First-principles data

When NaRhTe2 [P-3m1] is calculated with DFT (PBEsol), the C44 is 20.24 GPa, the ν (Hill average) is 0.280, the aggregate compressional wave velocity VP is 3.521 km s⁻¹, the S-wave velocity of the polycrystalline material is 1.948 km s⁻¹ and the Debye characteristic temperature from elastic data is 221.8 K.
When AlB2-type NbB2 [P6/mmm] is calculated with PET-OMAD-S (machine-learned potential), the C44 is 219.6 GPa, the ν (Hill average) is 0.207, the aggregate compressional wave velocity VP is 8.462 km s⁻¹, the S-wave velocity of the polycrystalline material is 5.144 km s⁻¹ and the Debye characteristic temperature from elastic data is 810.2 K. Measurements on NbB2 (P6/mmm) find a Debye temperature of 617 K (calorimetric, low temperature, acoustic modes only convention, low-temperature heat capacity).
We ran PET-MAD-S 1.6 (machine-learned potential) on ordered RbAgSe0.5Te0.5 [P-6m2] and found that its C44 is 12.79 GPa, its ν (Hill average) is 0.262, its aggregate compressional wave velocity VP is 3.104 km s⁻¹, its S-wave velocity of the polycrystalline material is 1.762 km s⁻¹ and its Debye characteristic temperature from elastic data is 183.4 K.
We ran PET-OMat-S (machine-learned potential) on GaAl2B2N5 [R3m] and found that its C44 is 116.7 GPa, its ν (Hill average) is 0.283, its Vickers hardness predicted by an empirical model is 16.90 GPa, its aggregate compressional wave velocity VP is 9.656 km s⁻¹, its S-wave velocity of the polycrystalline material is 5.308 km s⁻¹ and its Debye characteristic temperature from elastic data is 846.8 K.
We ran SevenNet-l3i5 (machine-learned potential) on MgY2GeO6 [R-3] and found that its C44 is 45.46 GPa, its ν (Hill average) is 0.307, its aggregate compressional wave velocity VP is 6.048 km s⁻¹, its S-wave velocity of the polycrystalline material is 3.190 km s⁻¹ and its Debye characteristic temperature from elastic data is 471.7 K.
When LiTi2C [R3m] is calculated with PET-OMat-S (machine-learned potential), the C44 is 7.37 GPa and the ν (Hill average) is 0.299.
When TlInBi2S4 [R-3m] (1 + 1 superlattice) is calculated with PET-OMat-S (machine-learned potential), the C44 is 23.89 GPa, the ν (Hill average) is 0.312, the aggregate compressional wave velocity VP is 3.222 km s⁻¹, the S-wave velocity of the polycrystalline material is 1.685 km s⁻¹ and the Debye characteristic temperature from elastic data is 186.6 K.
When HgSnBi2 [I-42d] is calculated with PET-OMat-S (machine-learned potential), the C44 is 15.19 GPa, the ν (Hill average) is 0.349, the aggregate compressional wave velocity VP is 2.423 km s⁻¹, the S-wave velocity of the polycrystalline material is 1.168 km s⁻¹ and the Debye characteristic temperature from elastic data is 114.0 K.